{"formula": "wurtzite BeO", "sg": "P63mc", "case": "interstitial H, charge +1", "xc": "r2SCAN", "remark": "rough, as an atom is too loosely held to be harmonic", "on-site force constant of H (softest direction) [eV/Å²]": 1.2, "on-site force constant of H (intermediate direction) [eV/Å²]": 1.2, "on-site force constant of H (stiffest direction) [eV/Å²]": 53.8}